First-principles data

compound & space group & case & theory & remark & result \\
\hline
HgI$_{2}$ (solid) & - & 2-formula-unit primitive cell of the layered P42/nmc crystal & rev-vdW-DF2 & the volume may be wrong, to judge by measurements & calculated density 6.180 g cm⁻³; lattice constant a 4.417 Å; lattice constant c 12.515 Å; lowest optical phonon frequency ω$_{opt}$(Γ) 14 1/cm \\
intermetallic NiAl & Pm$\bar{3}$m & randomly placed Nb atoms on Al sites, defect concentration 12% on the Al sublattice, 6.1 per 100 sites overall, FM starting configuration & DFT-PBEsol & - & theoretical density 6.43 g cm⁻³; volumetric strain with respect to the ideal crystal with an equal number of sites (error bar of at least 0.5 percentage points) 3.8 % \\
solid Ti(C15H21N3Si)(NMe2)2 (C15H21N3Si has SMILES Cc1c(C)c(C)[c-]([Si](C)(C)[N-]c2ncccn2)c1C) & - & molecular crystal, space group P21/c, 8 formula units per primitive cell & rev-vdW-DF2 & - & calculated density 1.292 g cm⁻³; lattice parameter along the unique axis 12.814 Å \\
solid Ti(C9H19O4Si2)2(OSiMe3)2 (C9H19O4Si2 has SMILES C[Si](C)(C)OC(=O)C=C([O-])O[Si](C)(C)C) & - & C2/c molecular solid, 2 f.u. in each primitive cell, hypothetical packing borrowed from the analogous zirconium compound & rev-vdW-DF2 & - & calculated density 1.110 g cm⁻³; lattice parameter along the unique axis 11.712 Å \\
polar o-HfO$_{2}$ co-doped with cation-site La (12.5%) and anion-site F (6.25%) & - & fully relaxed, single Hf$_{28}$La$_{4}$O$_{60}$F$_{4}$ SQS & r²SCAN+rVV10 & - & calculated density 9.818 g cm⁻³; effective polar-mode frequency 286 1/cm \\
P21/c Hf$_{0.5}$Zr$_{0.5}$O$_{2}$ co-doped with 6.25% Sc on the cation sublattice and 3.12% Cl on the anion sublattice & - & fully relaxed, single Hf$_{15}$Zr$_{15}$Sc$_{2}$O$_{62}$Cl$_{2}$ SQS & r²SCAN+rVV10 & - & calculated density 7.748 g cm⁻³; effective polar-mode frequency 337 1/cm \\
HfO$_{2}$ with the monoclinic P21/c structure and dual cation substitution by Mg (6.25%) and Mo (6.25%) & - & fully relaxed, single Hf$_{28}$Mg$_{2}$Mo$_{2}$O$_{64}$ SQS & r²SCAN+rVV10 & - & calculated density 9.588 g cm⁻³; effective polar-mode frequency 334 1/cm \\
m-phase Hf$_{0.5}$Zr$_{0.5}$O$_{2}$ (P21/c), Ca dopant at 3.12% of cation sites, O vacancies at 1.56% (charge-compensating) and 1.56% (uncompensated) of O sites & - & fully relaxed, single Zr$_{16}$Hf$_{15}$CaO$_{62}$ SQS & r²SCAN+rVV10 & - & calculated density 7.713 g cm⁻³; effective polar-mode frequency 347 1/cm \\
Ti-doped monoclinic Hf$_{0.75}$Zr$_{0.25}$O$_{2}$ (P21/c) with 3.12% of cation sites substituted & - & fully relaxed, single Hf$_{23}$Zr$_{8}$TiO$_{64}$ SQS & r²SCAN+rVV10 & - & calculated density 8.938 g cm⁻³; effective polar-mode frequency 344 1/cm \\
polar orthorhombic (Pca21) ZrO2 with Sc on 12.5% of the cation sites and compensating vacancies on 3.12% of the O sites & - & (001) film at +2% biaxial strain, one quasi-random Zr28Sc4O62 cell & r²SCAN+rVV10 & the polar phase is strongly distorted & calculated density 5.561 g cm⁻³; effective polar-mode frequency 264 1/cm \\
solid Zn(C13H22N)(Et) (C13H22N has SMILES Cc1c(C)c(CCN(C)C)[c-](C)c1C) & - & molecular crystal in the P21/c structure, primitive cell of 8 formula units & rev-vdW-DF2 & - & calculated density 1.287 g cm⁻³; lattice parameter along the unique axis 20.308 Å \\